Computed values

| compound | space group | system | functional | remark | result |
|---|---|---|---|---|---|
| Hf$_{23}$WO$_6$ | No. 5 | - | DFT-PBEsol | - | DOS near E$_F$ (about ±0.4 eV) 0.637 states/eV per atom |
| LuCuAs$_2$ | No. 129 | Co dopant on a Cu site, 1 in every 8 substituted | vdW-DF-cx | - | DOS near E$_F$ (about ±0.4 eV) 0.365 states/eV per atom; spin polarization near the Fermi level -27.29 %; total spin magnetic moment of the cell 2.132 Bohr magnetons; maximum spin magnetic moment on a single atom 1.386 Bohr magnetons |
| LaAgIn5 | P4/mmm | neutral In vacancy (11-fold site), 28-atom cell | DFT-HSE06 | - | DOS near E$_F$ (about ±0.4 eV) 0.391 states/eV per atom |
| Ir$_7$SbSi$_{10}$ | No. 6 | dopant pair: middle | DFT-PBEsol | - | DOS near E$_F$ (about ±0.4 eV) 0.210 states/eV per atom |
| HfZrV$_4$ | No. 216 | W dopant on a Hf site, 1 in every 4 substituted | rev-vdW-DF2 | - | DOS near E$_F$ (about ±0.4 eV) 1.681 states/eV per atom |
| TiTaW$_2$ | No. 216 | neutral interstitial O atom, periodic cell with 32 atoms | DFT-r2SCAN | - | DOS near E$_F$ (about ±0.4 eV) 0.918 states/eV per atom |
| Ag$_5$Cu$_2$ | No. 12 | neutral Ag self-interstitial, periodic cell with 35 atoms | DFT-HSE06 | - | DOS near E$_F$ (about ±0.4 eV) 0.235 states/eV per atom |
| MoPd$_7$ | No. 69 | Cu dopant on a Pd site (next to 2 Mo and 10 Pd), 1 in every 28 substituted | DFT-r2SCAN | - | DOS near E$_F$ (about ±0.4 eV) 0.895 states/eV per atom |
| Heusler TiCo2Al | Fm-3m | Fe substituting for Co, 1 in 16 | DFT-r2SCAN | doubtful | DOS near E$_F$ (about ±0.4 eV) 0.334 states/eV per atom; spin polarization near the Fermi level 76.19 %; total spin magnetic moment of the cell 6.999 Bohr magnetons; maximum spin magnetic moment on a single atom 0.918 Bohr magnetons |
| Mo$_2$Rh$_5$Co | No. 38 | - | WC | - | DOS near E$_F$ (about ±0.4 eV) 0.841 states/eV per atom; spin polarization near the Fermi level 0.10 %; maximum spin magnetic moment on a single atom 0.915 Bohr magnetons |
| In$_5$Bi$_2$Te | No. 42 | neutral Te monovacancy, periodic cell with 32 atoms | MS0 | - | DOS near E$_F$ (about ±0.4 eV) 0.470 states/eV per atom |
| BaPt$_2$Sb$_2$ | No. 12 | - | rev-vdW-DF2 | - | DOS near E$_F$ (about ±0.4 eV) 0.506 states/eV per atom |
| SrMg$_4$Pd$_2$ | No. 136 | neutral Mg monovacancy, periodic cell with 28 atoms | DFT-r2SCAN | - | DOS near E$_F$ (about ±0.4 eV) 0.417 states/eV per atom |
| Ta$_3$Mo$_5$C$_4$N$_4$ | No. 8 | B dopant on a C site (site 3 of 3), 1 in every 8 substituted | MS-PBEl | - | DOS near E$_F$ (about ±0.4 eV) 0.314 states/eV per atom |
| W2Rh9Zn | P4/mmm | Pd substituting for Rh (site 4 of 4), 11.1% Pd | DFT-r2SCAN | - | DOS near E$_F$ (about ±0.4 eV) 0.722 states/eV per atom |
| Ta$_2$RuCo$_5$ | No. 65 | - | DFT-r2SCAN | - | DOS near E$_F$ (about ±0.4 eV) 0.922 states/eV per atom |
| Ti6Ga2P | P-62m | Al substituting for Ga, 1 in 6 | DFT-HSE06 | - | DOS near E$_F$ (about ±0.4 eV) 0.616 states/eV per atom |
| Hf$_2$RhAu$_3$ | No. 99 | Mn dopant on a Hf site (next to 6 Au and 4 Rh), 1 in every 8 substituted | DFT (LDA) | - | DOS near E$_F$ (about ±0.4 eV) 0.683 states/eV per atom; spin polarization near the Fermi level 4.73 %; total spin magnetic moment of the cell 0.150 Bohr magnetons; maximum spin magnetic moment on a single atom 0.389 Bohr magnetons |
| BaMgPdZn | No. 160 | neutral Pd self-interstitial, periodic cell with 32 atoms | DFT-PBEsol | - | DOS near E$_F$ (about ±0.4 eV) 0.528 states/eV per atom |
| TaRu$_2$RhAl$_2$ | No. 99 | neutral Rh monovacancy (site 2 of 2), periodic cell with 48 atoms | r2SCAN+SOC | - | DOS near E$_F$ (about ±0.4 eV) 0.560 states/eV per atom |
| Ti2MoCr3 | P4/mmm | - | vdW-DF-cx | - | DOS near E$_F$ (about ±0.4 eV) 1.322 states/eV per atom |
| Ag2In | Pnma | neutral C interstitial, 24-atom cell | r2SCAN+D3(BJ)-ATM | - | DOS near E$_F$ (about ±0.4 eV) 0.260 states/eV per atom |
| Y3Pt2Zn9 | C2/m | neutral Y vacancy (next to 4 Pt and 12 Zn), 28-atom cell | vdW-DF | - | DOS near E$_F$ (about ±0.4 eV) 0.488 states/eV per atom |
| Cr$_5$MoGe$_2$ | No. 115 | - | DFT-PBEsol | - | DOS near E$_F$ (about ±0.4 eV) 0.746 states/eV per atom; E$_{mix}$ (ref. Cr$_3$Ge and Mo$_3$Ge, both Pm$\bar{3}$n) 35.4 meV/atom |